DFT results

Formula  Symmetry  Method  Result
K3Np2PuS6  #12  r²SCAN+rVV10  shortest Np–S bond length 2.82 angstrom; shortest Pu–S bond length 2.82 angstrom; shortest K–S bond length 3.19 angstrom
Y2Zn2Al  P4/mbm  r²SCAN  Zn–Zn nearest-neighbor distance 2.50 angstrom; shortest Zn–Al bond length 2.74 angstrom; shortest Y–Zn bond length 2.96 angstrom
YRuGe  #62  r²SCAN  shortest Ru–Ge bond length 2.52 angstrom; shortest Y–Ru bond length 2.93 angstrom
NiTeO4  #74  r²SCAN+U+rVV10  shortest Te–O bond length 1.88 angstrom; shortest Ni–O bond length 1.99 angstrom
BaPm2F8  #12  r²SCAN  shortest Pm–F bond length 2.31 angstrom; shortest Ba–F bond length 2.70 angstrom
Zr3Ag4Zn2  #66  r²SCAN  Zn–Zn nearest-neighbor distance 2.59 angstrom; shortest Ag–Zn bond length 2.67 angstrom; Zr–Zr nearest-neighbor distance 2.82 angstrom
Zr2PdZn  #139  r²SCAN  shortest Zr–Pd bond length 2.93 angstrom; shortest Zr–Zn bond length 2.93 angstrom
Mo2MnB2  Immm  r²SCAN  B–B nearest-neighbor distance 1.81 angstrom; shortest Mn–B bond length 2.15 angstrom; shortest Mo–B bond length 2.32 angstrom
CrIrTe  #38  r²SCAN+rVV10  Cr–Cr nearest-neighbor distance 2.55 angstrom; shortest Cr–Ir bond length 2.57 angstrom; shortest Ir–Te bond length 2.62 angstrom
KEuP4O12  P21  r²SCAN  shortest P–O bond length 1.48 angstrom; shortest Eu–O bond length 2.34 angstrom; shortest K–O bond length 2.77 angstrom
Na3PaI6Br2  C2/m  r²SCAN+rVV10  shortest Na–Br bond length 2.74 angstrom; shortest Pa–I bond length 2.95 angstrom
SrLaRu2Si2  #99  r²SCAN  shortest Ru–Si bond length 2.41 angstrom; shortest La–Ru bond length 3.05 angstrom; shortest Sr–Ru bond length 3.22 angstrom
SrCoO3  C2221  r²SCAN+U  shortest Co–O bond length 1.82 angstrom; shortest Sr–O bond length 2.49 angstrom
Ba3CuTa2O9  C2/m  r²SCAN+U  shortest Ta–O bond length 1.90 angstrom; shortest Cu–O bond length 2.02 angstrom; shortest Ba–O bond length 2.76 angstrom
Sr2NiSbO6  #87  r²SCAN+U  shortest Ni–O bond length 1.91 angstrom; shortest Sb–O bond length 1.96 angstrom; shortest Sr–O bond length 2.59 angstrom
Ba3Pd2P2  #71  r²SCAN+rVV10  shortest Pd–P bond length 2.44 angstrom; shortest Ba–Pd bond length 3.05 angstrom; shortest Ba–P bond length 3.35 angstrom
Y2ScAu2  #127  r²SCAN  shortest Y–Au bond length 2.96 angstrom; shortest Sc–Au bond length 3.09 angstrom
Pd13In3  Amm2  r²SCAN  shortest Pd–In bond length 2.72 angstrom; Pd–Pd nearest-neighbor distance 2.74 angstrom
Ti2FeRh  #123  r²SCAN  shortest Ti–Fe bond length 2.64 angstrom; shortest Ti–Rh bond length 2.64 angstrom
MnBr4  P2/c  r²SCAN+U+rVV10  shortest Mn–Br bond length 2.41 angstrom
Ba2Ag2TeSeF2  #99  r²SCAN  shortest Ba–F bond length 2.65 angstrom; shortest Ag–Se bond length 2.80 angstrom; shortest Ag–Te bond length 2.88 angstrom
La2FeAuN  #123  r²SCAN  shortest Fe–N bond length 1.85 angstrom; shortest La–N bond length 2.66 angstrom; shortest La–Au bond length 3.24 angstrom
Cu2PdF8  #14  r²SCAN  shortest Cu–F bond length 1.87 angstrom; shortest Pd–F bond length 1.92 angstrom
CaLaFeTaO6  Pc  r²SCAN+U  shortest Ta–O bond length 1.98 angstrom; shortest Fe–O bond length 2.07 angstrom; shortest Ca–O bond length 2.36 angstrom; shortest La–O bond length 2.40 angstrom
Tl2AgScF6  #225  r²SCAN  shortest Sc–F bond length 2.01 angstrom; shortest Ag–F bond length 2.39 angstrom; shortest Tl–F bond length 3.12 angstrom
Sr2Au7Ge  #115  r²SCAN  Au–Au nearest-neighbor distance 2.67 angstrom; shortest Au–Ge bond length 2.76 angstrom; shortest Sr–Au bond length 3.25 angstrom
Ca3Mn2O7  I4/mmm  r²SCAN+U  shortest Mn–O bond length 1.86 angstrom; shortest Ca–O bond length 2.27 angstrom
SrAl4Sb2O12  I4/m  r²SCAN  shortest Al–O bond length 1.85 angstrom; shortest Sb–O bond length 1.93 angstrom; shortest Sr–O bond length 2.63 angstrom
C8H2I3NO4Pb  #144  r²SCAN+rVV10  shortest N–H bond length 1.01 angstrom; shortest C–O bond length 1.25 angstrom; shortest C–N bond length 1.38 angstrom; C–C nearest-neighbor distance 1.39 angstrom; shortest C–I bond length 2.10 angstrom; shortest Pb–O bond length 2.45 angstrom
Y3Au2Zn2Si4  #71  r²SCAN  shortest Zn–Si bond length 2.32 angstrom; Si–Si nearest-neighbor distance 2.33 angstrom; shortest Au–Si bond length 2.53 angstrom; shortest Y–Zn bond length 3.09 angstrom; shortest Y–Si bond length 3.12 angstrom
Ra3SrCa2Mo2O12  #115  r²SCAN  shortest Mo–O bond length 1.91 angstrom; shortest Ca–O bond length 2.26 angstrom; shortest Sr–O bond length 2.94 angstrom; shortest Ra–O bond length 2.97 angstrom
MgZr2Pd3  #123  r²SCAN  shortest Mg–Pd bond length 2.80 angstrom; shortest Zr–Pd bond length 2.84 angstrom